| Formula | System | Theory | Remark | Transition level above valence band of 4H-SiC (+2/0) [eV] |
|---|---|---|---|---|
| C dangling bond (backed by three C, a C on a Si site of the top layer) with added SH near the interface of SiO2 on the polar faces of 4H-SiC (model 4) | 1.1 Å into the 4H-SiC from interface 1, the Si face, (0001), of 4H-SiC against SiO2 | HSE06 | one site in one model; one charge is only metastable; a lower structure may be missing; the passivant also bonds to other atoms; its rebonding leaves an atom further out short of a bond; its depth differs with its charge; this method missed its lab check | -0.04 |